DFT results

Within r2SCAN meta-GGA, Ba2IrCuGa6 (R-3m) is found to have an average Bader charge of Ba of 1.22 e, an average Bader charge of Ir of -1.34 e, an average Bader charge of Cu of -0.47 e and an average Bader charge of Ga of -0.11 e.
LaGaSe2 (P21/m) was studied in r2SCAN+rVV10, where its average Bader charge of La equals 1.75 e, its average Bader charge of Ga equals 0.44 e and its average Bader charge of Se equals -1.10 e.
Within r2SCAN+rVV10, C₁₈H₃₀Ag₆N₄O₁₈S₂ (P1̄) is found to have an average Bader charge of Ag of 0.61 e, an average Bader charge of C of 0.42 e, an average Bader charge of O of -1.29 e, an average Bader charge of N of -1.10 e, an average Bader charge of H of 0.32 e and an average Bader charge of S of 3.38 e.
HfIn₂ (Pnma) was studied in r2SCAN meta-GGA, where its average Bader charge of Hf equals 1.01 e and its average Bader charge of In equals -0.50 e.
Ni5PtTe12 (C2/m) was studied in r2SCAN+rVV10, where its average Bader charge of Ni equals 0.08 e, its average Bader charge of Pt equals -0.47 e and its average Bader charge of Te equals 0.01 e.
Cs₂NaSnSb₂ (Ibam) was studied in r2SCAN+rVV10, where its average Bader charge of Cs equals 0.68 e, its average Bader charge of Na equals 0.79 e, its average Bader charge of Sn equals 0.22 e and its average Bader charge of Sb equals -1.18 e.
Sc₂MnIn (P4/mmm) was studied in r2SCAN meta-GGA, where its average Bader charge of Sc equals 1.30 e, its average Bader charge of Mn equals -1.30 e and its average Bader charge of In equals -1.31 e.
Ba₃Pt₈Sn (R3m) was studied in r2SCAN meta-GGA, where its average Bader charge of Ba equals 1.25 e, its average Bader charge of Pt equals -0.56 e and its average Bader charge of Sn equals 0.70 e.
Within r2SCAN+rVV10, MnFeSe₂ (P4̄m2) is found to have an average Bader charge of Mn of 0.96 e, an average Bader charge of Fe of 0.77 e and an average Bader charge of Se of -0.87 e.
Within r2SCAN+rVV10, C₉H₁₀Br₂O (P1̄) is found to have an average Bader charge of C of 0.09 e, an average Bader charge of H of 0.06 e, an average Bader charge of O of -1.16 e and an average Bader charge of Br of -0.11 e.
CoNi2 (I4/mmm) was studied in r2SCAN meta-GGA, where its average Bader charge of Co equals 0.16 e and its average Bader charge of Ni equals -0.08 e.
Within r2SCAN meta-GGA, Fe₄NiIr (P2₁/m) is found to have an average Bader charge of Fe of 0.22 e, an average Bader charge of Ni of -0.05 e and an average Bader charge of Ir of -0.84 e.
Within r2SCAN meta-GGA, Ca2NiIr4Ge3 (P-4m2) is found to have an average Bader charge of Ca of 1.44 e, an average Bader charge of Ni of 0.08 e, an average Bader charge of Ir of -1.01 e and an average Bader charge of Ge of 0.36 e.
YAg₃Ti₄O₁₂ (Im3̄) was studied in r2SCAN meta-GGA, where its average Bader charge of Ag equals 0.93 e, its average Bader charge of Y equals 2.27 e, its average Bader charge of Ti equals 2.35 e and its average Bader charge of O equals -1.20 e.
Within r2SCAN+rVV10, C₁₂H₁₄FeN₂O₂S₂ (P1̄) is found to have an average Bader charge of N of -1.17 e, an average Bader charge of H of 0.06 e, an average Bader charge of Fe of 1.05 e, an average Bader charge of C of 0.31 e, an average Bader charge of O of -1.22 e and an average Bader charge of S of -0.39 e.
Y₂Sc₃S₇ (C2/m) was studied in r2SCAN meta-GGA, where its average Bader charge of Y equals 2.01 e, its average Bader charge of Sc equals 1.82 e and its average Bader charge of S equals -1.36 e.
La₂CoIn (P4/mmm) was studied in r2SCAN meta-GGA, where its average Bader charge of La equals 1.14 e, its average Bader charge of Co equals -1.22 e and its average Bader charge of In equals -1.06 e.
BaCaPCl (R3m) was studied in r2SCAN+rVV10, where its average Bader charge of Ba equals 1.36 e, its average Bader charge of Ca equals 1.48 e, its average Bader charge of P equals -1.95 e and its average Bader charge of Cl equals -0.89 e.
YCu₄Ag (F4̄3m) was studied in r2SCAN meta-GGA, where its average Bader charge of Y equals 1.68 e, its average Bader charge of Cu equals -0.31 e and its average Bader charge of Ag equals -0.43 e.
Within r2SCAN meta-GGA, Hf₂NiPt₉ (P4/mmm) is found to have an average Bader charge of Hf of 2.00 e, an average Bader charge of Ni of 0.61 e and an average Bader charge of Pt of -0.51 e.
CmPt₂Sn (P6₃/mmc) was studied in r2SCAN meta-GGA, where its average Bader charge of Cm equals 1.59 e, its average Bader charge of Pt equals -1.11 e and its average Bader charge of Sn equals 0.62 e.
C8H16N2O6 (P21/c) was studied in r2SCAN+rVV10, where its average Bader charge of C equals 0.57 e, its average Bader charge of H equals 0.33 e, its average Bader charge of O equals -1.27 e and its average Bader charge of N equals -1.14 e.
Co(OH)₂ (C2/m) was studied in r2SCAN+U+rVV10, where its average Bader charge of Co equals 1.43 e, its average Bader charge of O equals -1.29 e and its average Bader charge of H equals 0.57 e.
Ag₆MnF₁₂ (R3̄) was studied in r2SCAN+U, where its average Bader charge of Ag equals 0.99 e, its average Bader charge of Mn equals 2.23 e and its average Bader charge of F equals -0.68 e.
Ba₅GaSi₂ (I4/mcm) was studied in r2SCAN meta-GGA, where its average Bader charge of Ba equals 1.03 e, its average Bader charge of Ga equals -1.91 e and its average Bader charge of Si equals -1.61 e.
LiAg₂AsO₄ (I4̄) was studied in r2SCAN meta-GGA, where its average Bader charge of Li equals 0.90 e, its average Bader charge of Ag equals 0.64 e, its average Bader charge of As equals 2.79 e and its average Bader charge of O equals -1.24 e.
Within r2SCAN meta-GGA, CaCrFeP2 (I-4m2) is found to have an average Bader charge of Ca of 1.44 e, an average Bader charge of Cr of 0.81 e, an average Bader charge of Fe of 0.33 e and an average Bader charge of P of -1.29 e.
La₄MgTe₇ (Cm) was studied in r2SCAN+rVV10, where its average Bader charge of La equals 1.73 e, its average Bader charge of Mg equals 1.65 e and its average Bader charge of Te equals -1.23 e.
(N₂H₅)(N₅) (P2₁/c) was studied in r2SCAN+rVV10, where its average Bader charge of N equals -0.34 e and its average Bader charge of H equals 0.48 e.
Within r2SCAN+rVV10, Ca2Au2BiSb (Pm) is found to have an average Bader charge of Ca of 1.42 e, an average Bader charge of Au of -1.05 e, an average Bader charge of Bi of -0.37 e and an average Bader charge of Sb of -0.37 e.
Within r2SCAN meta-GGA, Ca₃MgAl (Cmcm) is found to have an average Bader charge of Ca of 1.17 e, an average Bader charge of Mg of -1.08 e and an average Bader charge of Al of -2.43 e.
Within r2SCAN meta-GGA, LaHfIr (P4/nmm) is found to have an average Bader charge of La of 1.18 e, an average Bader charge of Hf of 1.45 e and an average Bader charge of Ir of -2.63 e.